We ran optB88-vdW//rev-vdW-DF2 on the reaction Rh(acac)(cod)* → Rh(cyclo[CH2CH2CHCHCH2CHCHCH])(acac)* + H* on Rh(211) precovered with 4.5 Si per nm² (1.78 nm² cell, acac: acetylacetonate, cod: 1,5-cyclooctadiene) (remark: the same calculation in rev-vdW-DF2 missed its lab check on clean surfaces' barriers) and found that its E<sub>TS</sub> − E<sub>IS</sub>, with the adsorbed reactant as initial state is 1.09 eV and its TS energy vs. gas-phase reactant is -2.11 eV.
We ran rev-vdW-DF2 on the reaction Ir(cod)(Cp)* → Ir(cyclo[CCH2CH2CHCHCH2CH2CH])(Cp)* + H* on Ir(211) precovered with 1.6 (Cp) per nm² (1.82 nm² cell, cod: 1,5-cyclooctadiene) (remark: this method missed its lab check on clean surfaces' barriers; an adsorbate's ring lies on the surface, and has nearly left its metal; the barrier may be far too high, as the path may not begin at the reactant's lowest pose) and found that its E<sub>TS</sub> − E<sub>IS</sub>, with the adsorbed reactant as initial state is 0.75 eV.
We ran r²SCAN+rVV10//rev-vdW-DF2 on the reaction chd* → cyclo[CH2CHCHCHCHCH]* + H* on Ru(0001) precovered with 3.1 Me-amd per nm² (1.59 nm² cell, Me-amd: N,N'-dimethylacetamidinate, chd: 1,3-cyclohexadiene) (remark: the same calculation in rev-vdW-DF2 missed its lab check on clean surfaces' barriers) and found that its E<sub>TS</sub> − E<sub>IS</sub>, with the adsorbed reactant as initial state is 0.18 eV.